| crystal | system | functional | remark | result |
|---|---|---|---|---|
| 4H-SiC | pair made of F in an interstitial position and Ti on the Si site, 4H polytype, charge 0, spin 1/2, on the quasi-cubic site of Si, about Cs symmetry, nucleus: C with 4 Si at 1.86 to 1.89 Å, 3.86 Å from the atom with the most spin, mean of 2 alike | DD-PBE0 on HSE06 geometries | this charge is never the stable one | isotropic HFCC for ¹³C 17.4 MHz; dipolar ¹³C hyperfine coupling constant T (A∥ = a_iso + 2T) 0.82 MHz; spin density integrated over the atom's Voronoi cell 0.009 electrons |
| diamond (C) | pair made of substitutional O and substitutional N, charge 0, spin 1/2, about Cs symmetry, nucleus: C with 4 C at 1.54 to 1.55 Å, 2.51 Å from the atom with the most spin, mean of 2 alike | r2SCAN on HSE06 geometries | in a test radical the isotropic part was over 25% off the all-electron value | isotropic HFCC for ¹³C 16.4 MHz; dipolar ¹³C hyperfine coupling constant T (A∥ = a_iso + 2T) 1.48 MHz |